Q: What does CCSD(T)//ωB97X-D3(BJ) give for the gas-phase electron-impact dissociative ionization e + SF5Cl → SF5⁺ + Cl + 2e (remark: not checked against measurements)?
A: The Eth (thermochemical, 0 K) is 12.07 eV.

Q: What does optB88-vdW//PBE0-D3(BJ) give for the gas-phase reaction Ta(CH3O)5 → Ta(CH3O)4 + CH3O (remark: not checked against measurements)?
A: The enthalpy of reaction at 298 K is 417.0 kJ/mol.

Task: estimate the r2SCAN result for an In atom (bonded to 6 O; to 5 O without the defect; 2.77 Å from the defect) at interstitial H (charge -1; as a hydroxyl; nearest metals In at 2.6 Å, Zn at 2.7 Å, In at 2.8 Å, Zn at 2.8 Å and Zn at 2.9 Å) in amorphous In-Zn-O with In:Zn = 1:2 (remark: not checked against measurements; a learned potential made the glass; metals trap two of the electrons, and in HSE06 such forms are almost never as stable as charge +1; includes a lasting rearrangement of the glass; without the cell's charged background, about 0.2 eV higher per unit of positive charge; with the core hole its sign may differ).
Answer: initial-state indium 1s core-electron binding energy minus its mean value in the film without defects 0.30 eV and initial-state In 1s core-level binding energy shift relative to the same atom in the defect-free structure 0.16 eV

Q: What does r2SCAN (VASP) give for palladium interstitial at a coherent twin boundary (CTB) lying on (111) in silicon (Si) [Fd-3m] (charge state 0, relative to its most stable bulk site) (remark: not checked against measurements)?
A: The E_seg (0.0 Å from the fault midplane, coordinated by 8 Si) is 0.013 eV, the E_seg (0.0 Å from the fault midplane, coordinated by 6 Si) is 0.058 eV, the E_seg (1.1 Å from the fault midplane, coordinated by 6 Si) is -0.073 eV, the E_seg (2.9 Å from the fault midplane, coordinated by 4 Si) is -0.005 eV and the E_seg (3.7 Å from the fault midplane, coordinated by 7 Si) is -0.007 eV.

Task: estimate the r2SCAN result for copper diffusing interstitially in boron nitride (BN) [F-43m] (path: the lowest for long-range travel, charge +1) (remark: not checked against measurements).
Answer: lowest principal value of the migration dipole tensor, P_saddle − ⟨P_ground⟩ with the ground state averaged over its orientations (positive when it dilates the lattice) -16.5 eV, ΔP2 (ΔP1 ≤ ΔP2 ≤ ΔP3), principal values of the saddle-point elastic dipole minus the orientation-averaged ground-state dipole, positive = expansive -8.7 eV and highest principal value of the activation elastic dipole tensor (saddle point minus orientation-averaged ground state, positive for expansion) 16.2 eV

Q: What does B2GP-PLYP-D3(BJ)//ωB97X-D3(BJ) give for gaseous GaMe (name: methylgallium) (remark: not checked against measurements)?
A: The IE_ad is 7.76 eV.

Task: estimate the one-shot HSE06 on r2SCAN+rVV10 orbitals and geometries result for an unsupported (001) slab of rutile TiO2 (space group P42/mnm) containing 10 cation layers (pristine surfaces, ε_biaxial = -2%) (remark: not checked against measurements; these methods wrongly put other TiO2 phases below rutile).
Answer: energy relative to the bulk rutile (P42/mnm) phase without strain 361.7 meV per cation and energy of the equally strained crystal that it was cut from relative to the bulk rutile (P42/mnm) phase without strain 28.0 meV per cation

Task: estimate the rev-vdW-DF2 result for the reaction CH2CHC(O)CHCCHC* → CH2CHCO* + CHCCHC* on Rh(111) (remark: not checked against measurements).
Answer: reaction energy with each species adsorbed separately 0.24 eV

Task: estimate the LAK result for osmium disilicide (OsSi2) [C2/m] (structure optimized with r2SCAN, axes chosen so that a > c > b) (remark: its Fermi surface is small, so slight doping could change this greatly; it has a gap, or nearly one, in some functional, so may be no metal).
Answer: ρλ product (constant mean free path, from the direction-averaged conductivity) 193 ×10⁻¹⁶ Ω m²

Q: What does r2SCAN-D4//PBE0-D3(BJ) give for the gas-phase reaction Ti(C6H6)2 → Ti(C6H6) + C6H6 (remark: not checked against measurements; a ground state's spin is unsure)?
A: The enthalpy of reaction at 298 K is 312.4 kJ/mol.

Task: estimate the HSE06 on r2SCAN geometries (VASP) result for interstitial lithium at a (110) antiphase domain boundary in gallium arsenide (GaAs) [F-43m] (boundary laterally shifted from the ideal geometry, q = +1, referenced to the defect's lowest-energy bulk site) (remark: not checked against measurements).
Answer: segregation energy at a site with 1 gallium and 3 arsenic neighbours, 1.0 Å from the fault centre 0.045 eV and E_seg (5.0 Å from the fault midplane, coordinated by 4 As) -0.013 eV

Task: estimate the r2SCAN on r2SCAN+rVV10 geometries result for intact adsorbed benzotriazole on pristine RuAl (110) facet (θ = 1.00 nm⁻²).
Answer: electron work function (EWF) with adsorbate 3.95 eV

Task: estimate the B2GP-PLYP-D3(BJ)//ωB97X-D3(BJ) result for the gas-phase ion-pair formation e⁻ + TaI4 → TaI3⁺ + I⁻ + e⁻ (remark: not checked against measurements).
Answer: Eth (thermochemical, 0 K) 7.28 eV

Task: estimate the ωB97M-V//PBE0-D3(BJ) result for the gas-phase reaction Pt(MeCp)(CH3)3 → Pt(MeCp)(CH3)2 + CH3 (remark: not checked against measurements).
Answer: enthalpy of reaction at 298 K 217.2 kJ/mol

Q: What does HSE06 give for N_O in amorphous In-Zn oxide (In:Zn = 1:1) (O site, d(In–O) = 2.08, 2.12, 2.15 Å in the defect-free cell) (remark: a learned potential made the glass; not checked against measurements, and a related check on crystals missed; a single hole may be bound too weakly; one site in one model; may include the glass's own relaxation; includes a lasting rearrangement of the glass)?
A: The U_eff is 1.09 eV.

Task: estimate the a collision-limit estimate on r2SCAN-D4//PBE0-D3(BJ) result for the gas-phase reaction LaI3 → LaI2 + I (remark: not checked against measurements).
Answer: common logarithm of an upper bound on the high-pressure-limit rate constant in s⁻¹ at 200 °C -24.5, common logarithm of an upper bound on the high-pressure-limit rate constant in s⁻¹ at 300 °C -17.3 and common logarithm of an upper bound on the high-pressure-limit rate constant in s⁻¹ at 400 °C -12.3